moganite (SiO₂), +4.5% shear, axes [010] and [001] by HSE06+BSE => E_b^exc of the direct-exciton ground state 1.103 eV, refractive index n at 589 nm with electron-hole interaction 1.603; vs measured: unstrained SiO2 (phase not stated): refractive index 1.55 (average index); unstrained SiO2 (α-quartz, P3121): exciton binding energy 0.6 eV (single crystal, approximate, absorption edge minus first exciton peak)
C₃BrN (No. 11) by HSE06+BSE => E_b^exc of the direct-exciton ground state 2.674 eV, lowest bright exciton energy 4.204 eV
corundum-type Mg₄Ta₂O₉, under 6 GPa by HSE06+BSE => E_b^exc of the direct-exciton ground state 1.017 eV, lowest bright exciton energy 5.165 eV, refractive index n at 589 nm with electron-hole interaction 2.000
SrMg₂V₂O₈ (No. 160) by HSE06+BSE => E_b^exc of the direct-exciton ground state 1.687 eV, lowest bright exciton energy 3.117 eV, refractive index n at 589 nm with electron-hole interaction 2.079
Li₃BiO₄ (No. 217), with the lattice vectors of Li₃NbO₄ by G0W0+BSE => E_b^exc of the direct-exciton ground state 0.767 eV, refractive index n at 589 nm with electron-hole interaction 2.068
Na₂AlH₅ (No. 123), under biaxial strain of +2.4% in the (110) plane by HSE06+BSE => E_b^exc of the direct-exciton ground state 0.722 eV
ZnTlN3O6 (R3), on the lattice of CdTlN3O6 by HSE06+BSE => E_b^exc of the direct-exciton ground state 2.588 eV, lowest bright exciton energy 3.199 eV
NaBaLaBr6 (P3), +1% biaxial strain in the (0001) plane, other dimensions held by HSE06+BSE (remark: doubtful) => E_b^exc of the direct-exciton ground state 0.992 eV, lowest bright exciton energy 4.357 eV, refractive index n at 589 nm with electron-hole interaction 2.035